## IrKCl2F4 (space group P42/mcm, #132)
r2SCAN meta-GGA results
V_zz(K): -1.11 ×10²¹ V/m²
K-site field-gradient asymmetry parameter: 0.00
absolute value of the nuclear quadrupole coupling constant of potassium: 1.62 MHz
highest nuclear quadrupole resonance frequency of potassium: 0.811 MHz
V_zz(Cl): 21.2 ×10²¹ V/m²
Cl-site field-gradient asymmetry parameter: 0.40

## Al2FeBr8 (space group C2/m, #12)
r2SCAN+U+rVV10 results
V_zz(Fe): 21.1 ×10²¹ V/m²
Fe-site field-gradient asymmetry parameter: 0.25
V_zz(Al): -1.46 ×10²¹ V/m²
Al-site field-gradient asymmetry parameter: 0.30
absolute value of the nuclear quadrupole coupling constant of aluminum: 5.18 MHz
highest nuclear quadrupole resonance frequency of aluminum: 1.53 MHz

## CuMg2Sc (space group I4/mmm, #139)
r2SCAN meta-GGA results
V_zz(Sc): 0.47 ×10²¹ V/m²
Sc-site field-gradient asymmetry parameter: 0.00
absolute value of the nuclear quadrupole coupling constant of scandium: 2.52 MHz
highest nuclear quadrupole resonance frequency of scandium: 0.540 MHz
V_zz(Cu): 0.37 ×10²¹ V/m²
Cu-site field-gradient asymmetry parameter: 0.00

## SnAg3I2F6 (space group C2/m, #12)
r2SCAN meta-GGA results
V_zz(Sn): 3.40 ×10²¹ V/m²
Sn-site field-gradient asymmetry parameter: 0.12
V_zz(I): -20.0 ×10²¹ V/m²
I-site field-gradient asymmetry parameter: 0.92
absolute value of the nuclear quadrupole coupling constant of iodine: 333 MHz
highest nuclear quadrupole resonance frequency of iodine: 89.4 MHz

## Ce2WN4 (space group I4/mmm)
r2SCAN meta-GGA results
V_zz(W): 28.7 ×10²¹ V/m²
W-site field-gradient asymmetry parameter: 0.00

## TlCs2I5 (space group I4mm, #107)
r2SCAN+rVV10 results
V_zz(Cs): -1.12 ×10²¹ V/m²
Cs-site field-gradient asymmetry parameter: 0.87
absolute value of the nuclear quadrupole coupling constant of cesium: 0.093 MHz
highest nuclear quadrupole resonance frequency of cesium: 0.018 MHz
V_zz(Tl): 8.57 ×10²¹ V/m²
Tl-site field-gradient asymmetry parameter: 0.00

## Bi4SnLa5 (space group I4/m, #87)
r2SCAN+rVV10 results
V_zz(Sn): 4.69 ×10²¹ V/m²
Sn-site field-gradient asymmetry parameter: 0.00
V_zz(Bi): 2.33 ×10²¹ V/m²
Bi-site field-gradient asymmetry parameter: 0.23
absolute value of the nuclear quadrupole coupling constant of bismuth: 23.8 MHz
highest nuclear quadrupole resonance frequency of bismuth: 3.95 MHz

## Pb2Rb2Te2S (space group C2/m, #12)
r2SCAN+rVV10 results
V_zz(Te): 14.0 ×10²¹ V/m²
Te-site field-gradient asymmetry parameter: 0.30
V_zz(S): 8.55 ×10²¹ V/m²
S-site field-gradient asymmetry parameter: 0.41
absolute value of the nuclear quadrupole coupling constant of sulfur: 14.3 MHz
highest nuclear quadrupole resonance frequency of sulfur: 7.37 MHz

## InRh4Zr3 (space group Pmma, #51)
r2SCAN meta-GGA results
V_zz(In): -1.26 ×10²¹ V/m²
In-site field-gradient asymmetry parameter: 0.64
absolute value of the nuclear quadrupole coupling constant of indium: 23.5 MHz
highest nuclear quadrupole resonance frequency of indium: 3.78 MHz

## KZnPO4 (space group Pna21)
r2SCAN meta-GGA results
V_zz(K): -1.64 ×10²¹ V/m²
K-site field-gradient asymmetry parameter: 0.85
absolute value of the nuclear quadrupole coupling constant of potassium: 2.39 MHz
highest nuclear quadrupole resonance frequency of potassium: 1.33 MHz
V_zz(Zn): 2.80 ×10²¹ V/m²
Zn-site field-gradient asymmetry parameter: 0.40

## Sr2K2TeO6 (space group C2/m, #12)
r2SCAN meta-GGA results
V_zz(K): -4.67 ×10²¹ V/m²
K-site field-gradient asymmetry parameter: 0.04
absolute value of the nuclear quadrupole coupling constant of potassium: 6.81 MHz
highest nuclear quadrupole resonance frequency of potassium: 3.40 MHz
V_zz(Sr): 10.7 ×10²¹ V/m²
Sr-site field-gradient asymmetry parameter: 0.32

## VMnSe4 (space group C2/m, #12)
r2SCAN+rVV10 results
V_zz(Mn): 1.61 ×10²¹ V/m²
Mn-site field-gradient asymmetry parameter: 0.30
absolute value of the nuclear quadrupole coupling constant of manganese: 12.9 MHz
highest nuclear quadrupole resonance frequency of manganese: 3.80 MHz
V_zz(V): 3.78 ×10²¹ V/m²
V-site field-gradient asymmetry parameter: 0.41

## PtCaP (space group P-6m2, #187)
r2SCAN meta-GGA results
V_zz(Ca): -0.91 ×10²¹ V/m²
Ca-site field-gradient asymmetry parameter: 0.00
absolute value of the nuclear quadrupole coupling constant of calcium: 0.893 MHz
highest nuclear quadrupole resonance frequency of calcium: 0.191 MHz
V_zz(P): -1.79 ×10²¹ V/m²
P-site field-gradient asymmetry parameter: 0.00

## BiBa6Te2At3 (space group C2/m, #12)
r2SCAN+rVV10 results
V_zz(Bi): 7.08 ×10²¹ V/m²
Bi-site field-gradient asymmetry parameter: 0.02
absolute value of the nuclear quadrupole coupling constant of bismuth: 72.2 MHz
highest nuclear quadrupole resonance frequency of bismuth: 12.0 MHz
V_zz(Te): 3.10 ×10²¹ V/m²
Te-site field-gradient asymmetry parameter: 0.02

## YLaPSe (space group R3m, #160)
r2SCAN+rVV10 results
V_zz(La): -0.95 ×10²¹ V/m²
La-site field-gradient asymmetry parameter: 0.00
absolute value of the nuclear quadrupole coupling constant of lanthanum: 4.72 MHz
highest nuclear quadrupole resonance frequency of lanthanum: 1.01 MHz
V_zz(Y): 0.59 ×10²¹ V/m²
Y-site field-gradient asymmetry parameter: 0.00

## Al5Ga5Ag2 (space group C2/m, #12)
r2SCAN meta-GGA results
V_zz(Ag): -3.27 ×10²¹ V/m²
Ag-site field-gradient asymmetry parameter: 0.79